First-principles data

compound & symmetry & functional & remark & result \\
\hline
trigonal SrMgCu$_2$Ge$_2$ & No. 164 & r2SCAN & - & density 5.608 g/cm³; mean distance to the nearest neighbour 2.639 Å; lattice constant a 4.235 Å; lattice constant c 7.327 Å; mean distance from the Cu site to its 3 nearest neighbours 2.466 Å \\
cubic MgNbCuNi & No. 216 & HSE06 & doubtful: it includes the strain energy of another functional's geometry & energy of formation -0.01 eV per atom \\